Within ωB97M-V//ωB97X-D3(BJ), the gas-phase ion-pair formation e⁻ + Ru(cod)(CO)3 → Ru(cod)(CO)2⁻ + CO⁺ + e⁻ (cod: 1,5-cyclooctadiene) (remark: not checked against measurements) is found to have a thermochemical threshold at 0 K of 14.54 eV.
Within ωB97M-V//ωB97X-D3(BJ), the gas-phase dissociative ionization e⁻ + Zr(MeCp)2(OMe) → Zr(MeCp)(OMe) + MeCp⁺ + 2 e⁻ (remark: not checked against measurements; a ground state's spin is unsure) is found to have a thermochemical threshold at 0 K of 12.50 eV.